Relaxed structures from a DFT study of an O vacancy near the interface of Al2O3 on 4H-SiC(0001)

They can include metastable forms and reference structures, such as a clean host or a free molecule. Learned potentials proposed many of the starting structures, and made any amorphous part.

A reaction's end (Al50C75H5O80Si75, charge +1), relaxed in r2SCAN:
285
Lattice="11.0974 0 0 -0.4268 11.0892 0 0.2194 0.2714 24.2736" pbc="T T T"
C 8.171 0.776 0.128
C 10.32 3.056 0.22
C 7.31 3.727 0.214
C 4.275 4.416 0.171
C 6.479 6.637 0.228
C 0.433 8.184 0.208
C 5.579 9.609 0.182
C 0.052 0.068 0.295
C 5.169 1.496 0.314
C 3.425 7.489 0.274
C 8.673 8.892 0.259
C 2.581 10.452 0.291
C 2.206 2.313 0.378
C 1.286 5.212 0.371
C 9.454 5.958 0.423
Si 6.478 0.246 0.807
Si 8.601 2.501 0.793
Si 5.603 3.25 0.84
Si 4.735 6.167 0.765
Si 6.886 8.381 0.792
Si 0.452 1.818 0.886
Si 7.726 5.43 0.904
Si 1.699 6.992 0.865
Si 3.918 9.184 0.902
Si 0.866 9.875 0.887
Si 8.995 10.662 0.856
Si 3.487 1.051 0.982
Si 2.632 4.034 1
Si 10.698 4.719 1.048
Si 9.908 7.677 0.989
C 6.466 0.281 2.726
C 8.597 2.507 2.726
C 5.6 3.254 2.748
C 4.733 6.209 2.705
C 6.904 8.424 2.714
C 3.47 1.043 2.825
C 0.488 1.788 2.779
C 2.616 4.01 2.845
C 7.73 5.457 2.79
C 1.748 6.951 2.772
C 9.878 7.69 2.842
C 3.888 9.187 2.776
C 0.911 9.908 2.777
C 9.02 10.651 2.755
C 10.715 4.726 2.88
Si 1.754 0.543 3.415
Si 9.865 1.288 3.392
Si 6.889 2.014 3.364
Si 3.911 2.775 3.432
Si 8.994 4.221 3.431
Si 6.016 4.982 3.387
Si 3.045 5.745 3.413
Si 8.157 7.19 3.408
Si 5.184 7.932 3.358
Si 2.185 8.676 3.41
Si 10.296 9.426 3.417
Si 7.314 10.147 3.377
Si 4.341 10.895 3.411
Si 0.908 3.497 3.457
Si 0.059 6.463 3.458
C 1.761 0.546 5.304
C 9.87 1.291 5.293
C 6.883 2.021 5.276
C 3.904 2.769 5.315
C 0.914 3.501 5.333
C 9.008 4.237 5.319
C 6.021 4.988 5.289
C 3.047 5.735 5.308
C 0.06 6.464 5.336
C 8.158 7.202 5.303
C 5.179 7.939 5.272
C 2.191 8.679 5.305
C 10.299 9.429 5.306
C 7.311 10.152 5.281
C 4.328 10.896 5.299
Si 6.461 0.295 5.912
Si 3.472 1.039 5.921
Si 0.481 1.774 5.929
Si 8.582 2.514 5.923
Si 5.615 3.262 5.916
Si 2.625 4.006 5.932
Si 10.722 4.735 5.941
Si 7.73 5.479 5.924
Si 4.753 6.223 5.926
Si 1.768 6.959 5.944
Si 9.868 7.702 5.928
Si 6.879 8.434 5.922
Si 3.902 9.171 5.923
Si 0.911 9.91 5.928
Si 9.014 10.655 5.917
C 6.452 0.296 7.803
C 3.472 1.045 7.806
C 0.486 1.775 7.812
C 8.581 2.518 7.817
C 5.62 3.27 7.808
C 2.627 4.006 7.819
C 10.727 4.738 7.824
C 7.743 5.488 7.811
C 4.757 6.226 7.822
C 1.77 6.955 7.83
C 9.871 7.707 7.808
C 6.875 8.438 7.819
C 3.899 9.177 7.824
C 0.914 9.906 7.815
C 9.012 10.659 7.806
Si 8.146 0.788 8.435
Si 5.185 1.542 8.42
Si 2.196 2.28 8.429
Si 10.296 3.004 8.427
Si 7.322 3.778 8.45
Si 4.339 4.498 8.44
Si 1.341 5.23 8.449
Si 9.449 5.988 8.443
Si 0.481 8.181 8.45
Si 8.584 8.932 8.441
Si 2.616 10.413 8.447
Si 10.729 11.134 8.432
Si 6.468 6.71 8.462
Si 3.475 7.455 8.463
Si 5.602 9.668 8.472
C 8.125 0.787 10.336
C 5.182 1.559 10.297
C 2.198 2.294 10.332
C 10.289 2.995 10.311
C 4.345 4.491 10.347
C 9.471 6.004 10.32
C 0.491 8.172 10.35
C 8.579 8.941 10.324
C 10.73 11.125 10.322
C 7.338 3.798 10.377
C 1.344 5.217 10.354
C 6.478 6.705 10.356
C 3.469 7.457 10.37
C 5.591 9.671 10.4
C 2.611 10.43 10.352
Si 3.477 1.077 10.922
Si 0.487 1.77 10.896
Si 8.581 2.504 10.868
Si 5.641 3.267 10.914
Si 2.631 4.011 10.925
Si 10.714 4.735 10.932
Si 9 10.66 10.903
Si 6.41 0.318 10.997
Si 7.805 5.542 11.037
Si 4.774 6.227 10.96
Si 1.761 6.929 10.963
Si 9.868 7.727 10.96
Si 6.881 8.427 11.008
Si 3.877 9.186 10.984
Si 0.909 9.894 10.951
H 0.528 1.728 12.374
O 8.489 2.436 12.546
O 10.642 4.668 12.522
H 4.739 6.188 12.454
O 9.059 10.738 12.548
O 6.195 0.458 12.643
O 3.579 1.206 12.588
O 5.662 3.179 12.625
O 2.786 4.028 12.616
O 1.837 6.882 12.633
O 9.757 7.901 12.622
O 6.921 8.279 12.607
O 3.723 9.306 12.641
O 0.88 9.7 12.605
O 8.049 5.677 12.678
Al 4.058 2.924 13.465
Al 9.388 4.136 13.621
Al 8.125 7.432 13.561
Al 2.087 8.519 13.629
Al 4.24 10.96 13.558
Al 7.013 2.356 13.663
Al 10.129 9.453 13.66
Al 9.545 1.055 13.754
Al 2.538 5.42 13.918
O 10.33 2.625 14.132
O 10.439 11.145 14.424
O 7.923 1.055 14.637
O 7.755 3.771 14.58
O 8.705 8.908 14.624
O 2.711 10.197 14.622
O 4.778 1.73 14.654
O 3.913 4.324 14.731
O 2.881 7.077 14.725
O 0.502 8.891 14.804
Al 0.986 10.826 14.922
O 1.274 4.502 14.981
O 9.796 5.241 15.029
O 1.997 1.573 15.124
Al 0.655 2.779 15.112
O 5.188 10.306 15.084
O 7.631 6.821 15.232
Al 8.029 5.159 15.67
Al 6.595 11.146 15.745
Al 3.601 1.581 15.952
Al 0.155 5.482 15.985
Al 3.834 9.636 16.064
Al 8.13 8.399 16.228
Al 4.355 4.324 16.441
Al 2.841 7.175 16.485
O 0.964 6.904 16.591
Al 0.349 8.614 16.648
O 10.903 2.386 16.653
O 0.51 10.656 16.687
O 6.094 4.278 16.801
O 4.505 7.998 16.85
O 2.304 8.905 16.849
O 7.353 10.028 16.887
O 6.375 1.339 16.984
O 3.395 11.194 16.967
O 9.684 8.444 17.167
O 8.847 5.054 17.296
O 3.208 5.515 17.253
H 5.567 0.974 17.388
Al 0.183 0.955 17.62
O 0.32 4.714 17.647
O 7.269 7.443 17.706
Al 6.824 2.97 17.75
Al 10.009 3.575 17.775
Al 1.887 10.439 17.881
O 8.503 2.634 18.118
Al 5.611 7.776 18.221
O 1.829 1.123 18.375
Al 1.864 5.167 18.432
Al 8.615 6.472 18.358
Al 3.305 2.143 18.504
O 0.576 9.037 18.634
O 9.602 11.211 18.565
Al 7.145 10.303 18.685
O 5.537 9.501 18.865
Al 9.89 9.042 19.013
O 10.64 2.584 19.219
O 2.39 3.559 19.188
O 4.635 1.186 19.405
Al 9.123 1.457 19.433
O 6.134 3.456 19.396
O 9.818 7.204 19.415
O 2.689 10.017 19.356
O 5.348 6.462 19.532
O 7.362 0.797 19.568
O 8.167 9.255 19.62
O 1.697 6.438 19.687
Al 4.308 10.458 19.692
O 8.117 5.487 19.754
Al 1.786 8.409 19.847
Al 6.454 5.119 19.968
Al 1.029 2.808 20.1
Al 5.903 2.033 20.483
O 3.399 8.149 20.596
Al 9.431 6.26 20.925
O 10.196 9.69 20.931
O 1.512 1.339 21.034
Al 4.419 6.899 21.091
O 9.615 1.162 21.216
O 0.686 4.157 21.172
Al 1.505 5.795 21.434
Al 8.512 9.166 21.42
O 4.517 10.342 21.447
Al 11.146 0.246 21.495
O 1.364 9.073 21.524
O 4.405 2.521 21.594
O 3.421 5.46 21.6
O 11.024 6.828 21.729
O 8.287 7.374 21.715
O 7.199 2.328 21.8
O 6.445 5.141 21.796
O 5.739 7.884 21.858
O 9.255 4.666 22.003
O 7.276 10.353 21.972
Al 2.961 1.421 22.137
Al 3.022 9.33 22.053
Al 8.259 0.935 22.398
Al 7.66 3.946 22.526
Al 0 8.495 22.542
Al 5.759 9.6 22.495
Al 3.932 4.048 22.617
Al 6.886 6.78 22.579
Al 10.849 4.172 22.728
O 2.748 10.944 23.038
O 0.397 0.348 23.143
O 3.522 8.018 23.112
O 9.373 9.136 23.114
O 2.595 2.808 23.173
O 1.228 5.237 23.214
H 5.363 1.756 23.493
H 9.724 6.275 23.609

A reaction's end (Al50C75H5O80Si75, charge +1), relaxed in r2SCAN:
285
Lattice="11.0974 0 0 -0.4268 11.0892 0 0.2194 0.2714 24.2736" pbc="T T T"
C 8.153 0.78 0.11
C 10.308 3.058 0.227
C 7.288 3.726 0.208
C 4.232 4.42 0.191
C 6.461 6.633 0.216
C 0.42 8.19 0.197
C 5.571 9.61 0.173
C 0.054 0.087 0.298
C 5.142 1.496 0.317
C 3.416 7.496 0.267
C 8.66 8.9 0.256
C 2.57 10.45 0.302
C 2.161 2.317 0.445
C 1.269 5.218 0.382
C 9.435 5.96 0.418
Si 6.459 0.246 0.805
Si 8.583 2.504 0.793
Si 5.575 3.251 0.837
Si 4.715 6.173 0.77
Si 6.873 8.38 0.789
Si 8.985 10.668 0.841
Si 0.419 1.824 0.943
Si 7.708 5.431 0.902
Si 1.687 7 0.862
Si 3.908 9.186 0.906
Si 0.853 9.875 0.891
Si 3.466 1.051 1.002
Si 2.602 4.04 1.05
Si 9.894 7.68 0.981
Si 10.678 4.724 1.05
C 6.449 0.282 2.721
C 8.577 2.505 2.724
C 5.578 3.254 2.745
C 4.716 6.21 2.706
C 6.889 8.422 2.708
C 9.007 10.657 2.743
C 3.45 1.043 2.839
C 0.46 1.79 2.815
C 7.711 5.454 2.785
C 1.733 6.954 2.769
C 9.862 7.691 2.834
C 3.874 9.188 2.776
C 0.893 9.91 2.778
C 2.594 4.014 2.878
C 10.697 4.727 2.881
Si 1.732 0.542 3.432
Si 9.84 1.287 3.409
Si 6.87 2.014 3.366
Si 3.894 2.774 3.447
Si 8.975 4.22 3.434
Si 5.998 4.98 3.389
Si 3.029 5.751 3.426
Si 8.142 7.188 3.406
Si 5.169 7.932 3.361
Si 2.168 8.677 3.412
Si 10.278 9.426 3.417
Si 7.299 10.147 3.373
Si 4.325 10.894 3.418
Si 0.884 3.501 3.481
Si 0.041 6.465 3.459
C 1.741 0.542 5.314
C 9.846 1.288 5.304
C 6.863 2.017 5.275
C 3.885 2.764 5.324
C 0.892 3.499 5.348
C 8.988 4.232 5.319
C 6.002 4.982 5.287
C 3.029 5.733 5.314
C 0.04 6.46 5.334
C 8.141 7.197 5.297
C 5.162 7.935 5.27
C 2.172 8.675 5.303
C 10.28 9.427 5.304
C 7.294 10.148 5.275
C 4.311 10.893 5.302
Si 6.444 0.291 5.917
Si 3.454 1.034 5.931
Si 0.46 1.771 5.944
Si 8.559 2.51 5.934
Si 5.596 3.258 5.925
Si 2.604 4.001 5.944
Si 7.71 5.474 5.927
Si 4.737 6.218 5.929
Si 1.748 6.954 5.946
Si 9.849 7.698 5.93
Si 6.863 8.428 5.92
Si 3.883 9.165 5.923
Si 0.892 9.905 5.934
Si 8.993 10.651 5.925
Si 10.7 4.732 5.95
C 6.435 0.288 7.805
C 3.454 1.036 7.811
C 0.466 1.769 7.824
C 8.557 2.513 7.823
C 5.599 3.262 7.811
C 2.605 3.995 7.826
C 10.702 4.73 7.829
C 7.721 5.48 7.81
C 4.739 6.216 7.818
C 1.747 6.943 7.826
C 9.851 7.701 7.807
C 6.86 8.428 7.811
C 3.878 9.166 7.818
C 0.896 9.897 7.816
C 8.992 10.653 7.809
Si 8.128 0.784 8.448
Si 5.166 1.533 8.43
Si 2.18 2.267 8.447
Si 10.269 2.996 8.443
Si 4.317 4.488 8.445
Si 9.426 5.981 8.447
Si 0.462 8.17 8.448
Si 8.565 8.927 8.445
Si 10.71 11.126 8.437
Si 7.297 3.773 8.462
Si 1.317 5.217 8.455
Si 6.448 6.702 8.464
Si 3.454 7.44 8.453
Si 5.584 9.653 8.462
Si 2.599 10.405 8.45
C 5.165 1.545 10.303
C 10.258 2.983 10.326
C 4.315 4.48 10.341
C 9.445 5.997 10.319
C 0.474 8.158 10.342
C 8.562 8.937 10.325
C 10.716 11.113 10.32
C 8.107 0.781 10.351
C 2.186 2.269 10.355
C 7.303 3.795 10.38
C 1.317 5.2 10.354
C 6.455 6.697 10.358
C 3.443 7.43 10.351
C 5.571 9.644 10.371
C 2.599 10.415 10.357
Si 0.463 1.757 10.905
Si 8.538 2.509 10.905
Si 5.603 3.26 10.94
Si 2.608 3.994 10.937
Si 10.685 4.726 10.939
Si 0.895 9.879 10.943
Si 8.988 10.657 10.917
Si 6.391 0.286 10.982
Si 3.477 1.056 10.956
Si 7.779 5.534 11.043
Si 4.749 6.209 10.954
Si 1.738 6.91 10.957
Si 9.852 7.719 10.956
Si 6.864 8.418 11.005
Si 3.86 9.148 10.95
H 0.496 1.71 12.381
H 4.705 6.183 12.447
O 10.601 4.676 12.526
O 6.161 0.322 12.611
O 3.62 1.134 12.642
O 8.414 2.498 12.573
O 5.575 3.181 12.616
O 2.731 4.001 12.615
O 1.818 6.86 12.627
O 9.763 7.901 12.612
O 6.917 8.285 12.607
O 3.715 9.219 12.61
O 0.876 9.685 12.593
O 9.087 10.753 12.554
O 8.027 5.684 12.684
Al 8.153 7.461 13.543
Al 4.247 10.787 13.461
Al 3.939 2.85 13.568
Al 9.33 4.136 13.618
Al 2.026 8.499 13.653
Al 10.218 9.467 13.673
Al 9.577 1.066 13.758
Al 6.894 2.41 13.775
Al 2.508 5.439 13.876
O 10.308 2.655 14.132
O 10.529 11.167 14.404
O 7.957 1.047 14.593
O 7.718 3.8 14.635
O 8.747 8.943 14.6
O 2.736 10.188 14.592
O 5.14 1.971 14.674
O 3.837 4.351 14.708
O 2.887 7.094 14.711
O 2.082 1.771 14.844
O 0.504 8.781 14.776
O 1.241 4.599 14.949
Al 1.143 11.126 14.858
Al 0.703 2.853 15.016
O 9.771 5.278 15.023
O 5.199 10.352 15.055
O 7.651 6.87 15.237
Al 8.029 5.184 15.692
Al 6.676 11.121 15.69
Al 0.138 5.546 15.966
Al 3.868 9.633 16.033
H 5.919 6.008 16.152
Al 8.206 8.409 16.194
Al 4.737 1.527 16.306
Al 4.303 4.44 16.377
O 5.969 5.106 16.527
Al 2.84 7.194 16.464
O 10.994 2.424 16.609
O 0.986 6.933 16.634
Al 0.413 8.668 16.595
O 0.668 10.749 16.611
O 4.56 7.97 16.81
O 2.368 8.924 16.841
O 7.404 9.995 16.833
O 6.406 1.303 16.883
O 3.548 11.164 16.997
O 9.746 8.492 17.144
O 3.179 5.556 17.25
O 8.862 5.057 17.303
Al 0.342 1.021 17.581
O 0.316 4.756 17.642
Al 10.058 3.581 17.733
O 7.32 7.483 17.734
Al 2.003 10.498 17.837
O 8.637 2.603 18.191
Al 5.63 7.739 18.209
O 1.976 1.187 18.345
Al 6.994 2.13 18.301
Al 1.842 5.236 18.412
Al 8.666 6.479 18.353
Al 3.401 2.225 18.464
O 0.646 9.075 18.6
Al 7.184 10.167 18.602
O 9.847 11.169 18.568
O 5.574 9.46 18.882
Al 9.974 9.078 18.966
O 10.78 2.55 19.164
O 2.456 3.621 19.15
O 7.546 0.729 19.305
Al 9.345 1.378 19.395
O 6.186 3.386 19.43
O 9.86 7.229 19.409
O 2.736 10.075 19.359
O 4.744 1.246 19.477
O 5.373 6.417 19.511
O 8.265 9.287 19.608
O 1.699 6.48 19.689
Al 4.366 10.483 19.689
O 8.169 5.498 19.753
Al 1.838 8.447 19.812
Al 6.518 5.095 19.924
Al 1.122 2.836 20.068
O 3.454 8.168 20.549
Al 5.615 2.249 20.729
Al 9.45 6.273 20.915
O 1.481 1.341 21.004
O 10.247 9.693 20.984
Al 4.438 6.893 21.055
O 9.598 1.153 21.21
O 0.726 4.163 21.16
Al 1.491 5.837 21.421
Al 8.541 9.172 21.41
O 4.544 10.349 21.448
Al 11.141 0.261 21.511
O 1.408 9.043 21.51
O 3.391 5.509 21.604
O 4.183 2.616 21.677
O 11.019 6.829 21.741
O 8.307 7.383 21.718
O 7.099 2.3 21.806
O 6.478 5.127 21.759
O 5.756 7.869 21.832
O 7.267 10.351 21.92
O 9.274 4.639 21.997
Al 3.058 9.338 22.029
Al 2.738 1.407 22.27
Al 8.214 0.924 22.383
Al 7.668 3.946 22.525
Al 0.012 8.51 22.518
Al 5.767 9.58 22.489
Al 6.897 6.77 22.565
Al 3.743 4.12 22.691
Al 10.876 4.153 22.724
O 2.761 10.937 23.048
O 0.519 0.484 23.143
O 3.548 8.041 23.105
O 9.374 9.188 23.115
O 2.437 2.842 23.241
O 1.248 5.238 23.212
H 5.313 1.744 23.5
H 9.713 6.268 23.604

A reaction's end (Al50C75H5O80Si75, charge +1), relaxed in r2SCAN:
285
Lattice="11.0974 0 0 -0.4268 11.0892 0 0.2194 0.2714 24.2736" pbc="T T T"
C 8.173 0.773 0.124
C 10.324 3.051 0.2
C 7.311 3.727 0.206
C 4.271 4.422 0.162
C 6.478 6.636 0.223
C 0.431 8.183 0.211
C 5.579 9.605 0.184
C 0.048 0.061 0.303
C 5.167 1.494 0.31
C 3.42 7.479 0.274
C 8.67 8.89 0.259
C 2.581 10.45 0.299
C 2.207 2.309 0.374
C 1.283 5.209 0.352
C 9.45 5.958 0.417
Si 6.478 0.245 0.807
Si 8.601 2.498 0.787
Si 5.603 3.25 0.834
Si 4.734 6.168 0.768
Si 6.885 8.378 0.798
Si 0.451 1.814 0.882
Si 7.724 5.429 0.903
Si 1.694 6.988 0.865
Si 3.916 9.179 0.903
Si 0.864 9.872 0.896
Si 8.991 10.658 0.864
Si 3.486 1.049 0.987
Si 2.627 4.032 0.995
Si 10.695 4.716 1.032
Si 9.904 7.675 0.99
C 6.459 0.278 2.724
C 8.593 2.503 2.72
C 5.593 3.252 2.741
C 4.727 6.206 2.704
C 6.897 8.42 2.716
C 3.464 1.04 2.827
C 0.482 1.784 2.775
C 2.608 4.007 2.84
C 7.724 5.453 2.787
C 1.739 6.945 2.771
C 9.871 7.687 2.842
C 3.88 9.181 2.775
C 0.904 9.904 2.782
C 9.011 10.646 2.759
C 10.71 4.721 2.867
Si 1.746 0.54 3.42
Si 9.859 1.284 3.394
Si 6.883 2.011 3.362
Si 3.904 2.772 3.432
Si 8.989 4.217 3.428
Si 6.01 4.978 3.387
Si 3.037 5.741 3.414
Si 8.15 7.186 3.41
Si 5.177 7.928 3.362
Si 2.176 8.671 3.413
Si 10.288 9.421 3.423
Si 7.305 10.144 3.382
Si 4.334 10.891 3.414
Si 0.9 3.493 3.456
Si 0.05 6.458 3.458
C 1.749 0.542 5.308
C 9.86 1.288 5.295
C 6.872 2.017 5.274
C 3.892 2.765 5.315
C 0.902 3.497 5.332
C 8.997 4.232 5.315
C 6.01 4.983 5.286
C 3.035 5.729 5.308
C 0.047 6.458 5.335
C 8.148 7.198 5.302
C 5.167 7.935 5.273
C 2.179 8.673 5.306
C 10.288 9.425 5.309
C 7.299 10.149 5.283
C 4.317 10.893 5.301
Si 6.45 0.293 5.917
Si 3.46 1.036 5.928
Si 0.47 1.771 5.938
Si 8.57 2.51 5.927
Si 5.603 3.258 5.919
Si 2.611 3.999 5.937
Si 10.71 4.729 5.945
Si 7.719 5.474 5.925
Si 4.742 6.218 5.927
Si 1.755 6.952 5.946
Si 9.856 7.697 5.932
Si 6.868 8.429 5.924
Si 3.889 9.166 5.926
Si 0.9 9.906 5.935
Si 9.002 10.652 5.923
C 6.438 0.293 7.807
C 3.456 1.04 7.813
C 0.472 1.772 7.823
C 8.563 2.515 7.818
C 5.602 3.265 7.808
C 2.608 3.998 7.823
C 10.709 4.731 7.828
C 7.726 5.483 7.808
C 4.741 6.221 7.819
C 1.753 6.947 7.831
C 9.856 7.703 7.81
C 6.862 8.433 7.817
C 3.882 9.172 7.825
C 0.901 9.901 7.821
C 8.998 10.657 7.811
Si 8.132 0.787 8.446
Si 5.168 1.538 8.43
Si 2.183 2.273 8.448
Si 10.275 2.999 8.44
Si 4.319 4.494 8.442
Si 9.431 5.983 8.446
Si 8.569 8.931 8.447
Si 10.715 11.13 8.441
Si 7.301 3.775 8.455
Si 1.322 5.221 8.457
Si 6.452 6.705 8.463
Si 3.458 7.448 8.46
Si 0.466 8.174 8.454
Si 5.587 9.661 8.469
Si 2.602 10.41 8.457
C 8.109 0.786 10.349
C 5.164 1.554 10.305
C 10.259 2.989 10.324
C 4.315 4.491 10.34
C 9.446 6.001 10.319
C 8.563 8.942 10.329
C 10.717 11.119 10.329
C 2.186 2.283 10.363
C 7.304 3.799 10.371
C 1.32 5.207 10.362
C 6.457 6.703 10.357
C 3.447 7.445 10.364
C 0.473 8.163 10.352
C 5.572 9.658 10.384
C 2.597 10.424 10.37
Si 0.463 1.766 10.909
Si 8.539 2.513 10.897
Si 5.604 3.271 10.931
Si 2.613 4.008 10.946
Si 10.685 4.73 10.941
Si 8.987 10.662 10.923
Si 6.394 0.302 10.988
Si 3.475 1.069 10.961
Si 7.778 5.536 11.035
Si 4.752 6.219 10.956
Si 1.741 6.919 10.965
Si 9.847 7.723 10.963
Si 6.864 8.425 11.006
Si 3.862 9.167 10.973
Si 0.892 9.883 10.956
H 0.495 1.722 12.386
O 10.591 4.676 12.527
H 4.712 6.186 12.451
O 6.17 0.371 12.624
O 3.611 1.162 12.646
O 8.404 2.496 12.565
O 5.575 3.208 12.608
O 2.758 4.036 12.636
O 1.823 6.871 12.636
O 9.742 7.9 12.621
O 6.905 8.285 12.607
O 3.718 9.266 12.636
O 0.862 9.676 12.612
O 9.075 10.756 12.562
O 8.02 5.669 12.679
Al 4.239 10.854 13.477
Al 3.963 2.911 13.574
Al 9.283 4.152 13.591
Al 8.124 7.459 13.56
Al 6.88 2.387 13.749
Al 2 8.512 13.66
Al 10.194 9.449 13.689
Al 9.564 1.067 13.766
Al 2.532 5.462 13.896
O 10.284 2.67 14.129
O 10.522 11.155 14.407
O 7.952 1.058 14.613
O 5.111 1.98 14.649
O 7.692 3.797 14.613
O 8.719 8.94 14.619
O 2.69 10.217 14.616
O 2.871 7.122 14.715
O 3.864 4.4 14.776
O 0.462 8.684 14.792
O 2.05 1.813 14.858
O 1.217 4.639 14.934
Al 1.128 11.191 14.873
Al 0.67 2.885 15.019
O 9.703 5.319 14.985
O 5.152 10.478 15.124
O 7.582 6.876 15.233
Al 7.929 5.196 15.677
Al 6.66 11.219 15.783
Al 0.063 5.569 15.887
Al 3.825 9.72 16.065
Al 8.146 8.43 16.216
Al 4.712 1.541 16.285
Al 2.987 7.254 16.438
Al 4.344 4.387 16.473
O 10.943 2.43 16.597
Al 0.378 8.699 16.6
O 0.611 10.752 16.615
O 0.995 6.9 16.747
O 6.109 4.378 16.82
O 4.582 8.077 16.808
O 2.337 8.927 16.844
O 6.381 1.433 16.905
O 7.354 10.048 16.899
O 3.445 11.23 17.037
O 9.72 8.505 17.138
O 8.817 5.062 17.275
O 3.19 5.624 17.283
Al 0.224 1.02 17.584
O 0.249 4.754 17.581
Al 6.841 2.986 17.716
Al 10.001 3.575 17.716
O 7.304 7.469 17.71
Al 1.905 10.492 17.872
O 8.522 2.646 18.127
Al 1.542 5.779 18.114
Al 5.651 7.795 18.213
Al 8.62 6.465 18.35
O 1.85 1.201 18.395
Al 3.444 2.012 18.45
O 9.665 11.226 18.531
O 0.591 9.12 18.606
Al 7.128 10.322 18.688
O 5.554 9.48 18.907
Al 9.896 9.094 18.971
O 10.698 2.585 19.158
Al 9.163 1.457 19.408
O 2.638 3.414 19.364
O 6.151 3.462 19.386
O 9.838 7.219 19.379
O 2.693 10.059 19.36
O 4.682 1.141 19.484
O 5.365 6.474 19.517
O 7.398 0.811 19.562
O 8.187 9.289 19.602
O 1.626 6.565 19.675
Al 4.326 10.435 19.723
O 8.136 5.495 19.75
H 3.146 4.029 19.923
Al 1.777 8.508 19.865
Al 6.473 5.122 19.957
Al 1.073 2.752 20.072
Al 5.958 2.03 20.47
O 3.388 8.162 20.596
Al 9.437 6.277 20.909
O 10.205 9.69 20.924
O 1.525 1.314 21.055
O 0.728 4.149 21.117
Al 4.423 6.912 21.067
O 9.645 1.173 21.195
Al 1.479 5.818 21.402
Al 8.522 9.173 21.403
O 3.419 5.411 21.489
O 1.366 9.117 21.544
O 4.519 10.32 21.478
Al 10.737 11.326 21.499
O 4.433 2.545 21.601
O 11.021 6.843 21.724
O 8.281 7.382 21.687
O 7.232 2.333 21.795
O 6.462 5.145 21.786
O 5.734 7.883 21.86
O 9.284 4.668 21.984
O 7.287 10.361 21.961
Al 2.998 1.419 22.132
Al 3.029 9.327 22.086
Al 8.288 0.939 22.39
Al 7.683 3.953 22.519
Al 5.781 9.6 22.503
Al 3.938 4.048 22.622
Al 6.891 6.782 22.574
Al -0.004 8.512 22.552
Al 10.879 4.15 22.696
O 2.748 10.947 23.048
O 3.494 7.967 23.104
O 9.364 9.121 23.11
O 0.36 0.311 23.152
O 2.601 2.802 23.166
O 1.249 5.232 23.181
H 5.363 1.751 23.49
H 9.719 6.273 23.603
